AM05 run on RuZrNbN2 [R3m], -3% uniaxial strain along [0001], other dimensions held finished: calculated E_g = 0.00 eV
HSE06 run on TiPtSe3Te [Cm], at 1.5 GPa finished: calculated E_g = 0.00 eV
TPSSh run on Ag2 Mg1 Se4 Sn1 [I4̄2m], +1.5% biaxial strain parallel to (110) finished: calculated E_g = 0.82 eV
r2SCAN0 run on Li2TlGaSe4 [I-42m] finished: calculated E_g = 2.40 eV
PBEsol run on Ir1 Mg2 O6 Zn1 [R3] finished: calculated E_g = 0.00 eV
LDA run on Au9 In1 Sn2 [P6̄m2], -1.5% biaxial strain parallel to (0001) finished: calculated E_g = 0.00 eV
PBE0+SOC run on BaCaTi2O6 [Pmm2], +1.2% biaxial strain in the (100) plane finished: calculated E_g = 4.66 eV
HSE06 run on F7 Na3 Ru1 [Cm] finished: calculated E_g = 2.55 eV
HSE06+D3(BJ) run on C₄H₃N₃ [Pc] finished: calculated E_g = 5.49 eV
vdW-DF run on Cu2 O3 Sr1 [Cmmm], shear strain of +1.2% between the [001] and [010] directions finished: calculated E_g = 0.00 eV
HSE12s run on O6 Sr2 Ta1 Zr1 [Fm3̄m], uniaxial strain ∥ [110]: -0.5% finished: calculated E_g = 0.00 eV
HSE06 run on Al7 Co2 Ni3 Pt2 [P4/mmm], -2% biaxial strain parallel to (001) finished: calculated E_g = 0.00 eV
HSE06 run on Br5 Cu1 Li4 [R3m], ε = +2% along [112̄0], all other strain components zero finished: calculated E_g = 3.31 eV
HSE06+D3 run on C4H9NO4Te [Pc] finished: calculated E_g = 4.41 eV
HSE06 run on ordered Mg₀.₄Hg₀.₆Se [I4̄m2], fixed Mg₂Hg₃S₅ cell finished: calculated E_g = 1.43 eV
PBEsol run on ilmenite-type ZnSiO3 [R-3], +2% biaxial strain in the (10-10) plane finished: calculated E_g = 3.46 eV